Within PET-OMat-S+D3(BJ) (machine-learned potential), Al3Ga5Te2Se3S3 in P3m1 is found to have a C44 of 9.81 GPa, a maximum zone-centre vibrational frequency of the computational cell of 405.8 cm^-1 and a mixing energy relative to Ga8Te2Se3S3 and Al8Te2Se3S3 in the P3m1 structure of -11.46 meV/atom. InGaO3 in R3c was studied in r2SCAN, where its C44 equals 71.11 GPa, its νH equals 0.309, its longitudinal wave velocity of the polycrystalline aggregate equals 6.480 km s⁻¹, its transverse acoustic velocity vT in polycrystalline form equals 3.407 km s⁻¹ and its elastic-constant Debye temperature TD equals 510.2 K. HgZnS2 in P3m1 was studied in Stillinger-Weber (force field), where its C44 equals 22.89 GPa, its νH equals 0.354, its longitudinal wave velocity of the polycrystalline aggregate equals 4.497 km s⁻¹, its transverse acoustic velocity vT in polycrystalline form equals 2.138 km s⁻¹ and its elastic-constant Debye temperature TD equals 254.4 K. Ruddlesden–Popper Cs2CdCl4 was studied in PBE, where its C44 equals 4.87 GPa, its νH equals 0.309, its longitudinal wave velocity of the polycrystalline aggregate equals 2.747 km s⁻¹, its transverse acoustic velocity vT in polycrystalline form equals 1.444 km s⁻¹ and its elastic-constant Debye temperature TD equals 146.4 K.